Computed values

Cs3CuO3 in P6_3/m, no. 176 by r²SCAN → maximum local magnetic moment 0.76 μB, μ_0M_s 0.00 T, energy advantage of parallel spin alignment over the best alternative arrangement -1 meV per magnetic atom
YTi3Pt in P4/nmm, no. 129 by optB86b-vdW → volume 19.1 A^3/atom
Sr2Ca2Bi2O in I4/mmm, no. 139 by r²SCAN → mass per unit volume 5.69 g cm⁻³, E_hull (compound itself excluded from the hull) -54 meV per atom, cohesive energy Ec 3.94 eV atom⁻¹
YCr4P2 in P4_2/mnm, no. 136 by r²SCAN → maximum local magnetic moment 2.76 μB, μ_0M_s 0.00 T, magnitude of the spin polarisation of the Fermi-level density of states 0.0 %, energy advantage of parallel spin alignment over the best alternative arrangement -314 meV per magnetic atom
Sr2MgMn2P2O2 in R-3m, no. 166 by r²SCAN → volume 20.3 A^3/atom
Sr2SiB2O7 in P-42_1m, no. 113 by HSE06 → calculated Eg^dir 7.07 eV, mass per unit volume 4.20 g cm⁻³, E_hull (compound itself excluded from the hull) 67 meV per atom
S2Br2 in Aea2 by diffusion Monte Carlo on cohesion (with LDA's fixed nodes, against r²SCAN+rVV10) → DMC correction to the cohesive energy -0.17 eV atom⁻¹
FeVO3 in R-3, no. 148, double counting: following, kelvin: 600 by PBEsol+DMFT at 600 K, paramagnetic → largest long-time local moment (z component, paramagnetic DMFT) 4.7 μB
Ba3WO6 in Fm-3m, no. 225 by r²SCAN → volume 17.4 A^3/atom
Cs2NaAlF6 in Fm-3m, no. 225 by r²SCAN+rVV10 → ΔHf -3.48 eV atom⁻¹
TiRuGe in Ima2, no. 46 by r²SCAN → volume 14.8 A^3/atom
YI in P-6m2, no. 187 by r²SCAN+rVV10 → volume 28.8 A^3/atom
Li11Mn2O7 in P1, no. 1 by PBE → total magnetic moment per atom 0.00 μ_B/atom
Zr7Zn2Te2 in C2/m, no. 12 by r²SCAN → ΔHf -0.51 eV atom⁻¹
Hg3Au2S4 in Pban, no. 50 by r²SCAN+rVV10 → modulus of rigidity 8 GPa, Young's modulus 21 GPa
LiBrO4 in I-4, no. 82 by r²SCAN → ΔHf -0.33 eV atom⁻¹
KFe3GeO7 in P3, no. 143 by r²SCAN → maximum local magnetic moment 3.85 μB, μ_0M_s 0.37 T, energy advantage of parallel spin alignment over the best alternative arrangement -291 meV per magnetic atom
CeSi2 in I4_1/amd, no. 141 by r²SCAN (remark: the magnetic order is undecided) → maximum local magnetic moment 0.81 μB, μ_0M_s 0.17 T, magnitude of the spin polarisation of the Fermi-level density of states 14 %, energy advantage of parallel spin alignment over the best alternative arrangement 2 meV per magnetic atom
YScSeS in P3m1 by PBE → volume 21.2 A^3/atom
TiCl4 in I-42m, no. 121, without spin polarization by PBE → ΔHf -1.66 eV atom⁻¹
LiSi in I4_1/a, no. 88 by r²SCAN → mass per unit volume 1.87 g cm⁻³, E_hull (compound itself excluded from the hull) -1 meV per atom, cohesive energy Ec 3.33 eV atom⁻¹, density of states at the Fermi energy 0.01 per eV per atom [experimental value: density = 1.852 g/cm³]
Li6GaSi in Cm by a learned potential, on a structure that the potential relaxed and DFT didn't → MLIP-relaxed volume (no DFT relaxation) 15.21 A^3/atom, formation energy from a machine-learning potential on its own relaxed structure without DFT relaxation -0.242 eV atom⁻¹, ΔE_MLIP vs. competing phases (MLIP-relaxed, not DFT-relaxed) 26 meV per atom
CsMnF4 in P4/n, no. 85 by r²SCAN+rVV10 (remark: the magnetic order is undecided) → total magnetic moment per atom 0.67 μ_B/atom
Ni9Ga in P-1 by PBE → compression modulus 191 GPa